Formula; Space group; Theory; Absorption cross section per unit volume of a small sphere in water from 400 to 700 nm [μm²/μm³]; Absorption cross section per unit volume of a small sphere in water from 700 to 1350 nm [μm²/μm³]
CaZn3Al4; P4/mmm, No. 123; r2SCAN; 8.6; 6.2
TiAl5; P6_322, No. 182; r2SCAN; 9.6; 3.4
CaLaAl2; Amm2, No. 38; r2SCAN; 24; 6.0
CaLaY2Sb4; P2/m, No. 10; r²SCAN+rVV10; 14; 9.7
VIr3; Pmmn; r2SCAN; 5.5; 2.3
In6SnBi2; C2/m, No. 12; r²SCAN+rVV10; 7.3; 1.9
Y3ScSb2; Immm, No. 71; r²SCAN+rVV10; 14; 8.9
RhAl7; Fm-3m, No. 225; r2SCAN; 9.1; 2.3
RaHg4; I4/mmm, No. 139; r2SCAN; 20; 5.4
Sr4CaMg2; R-3m, No. 166; r2SCAN; 56; 6.9
ScZr2Ag; Pmma; r2SCAN; 16; 4.8
Au2HfAl; Fm-3m, No. 225; r2SCAN; 17; 5.5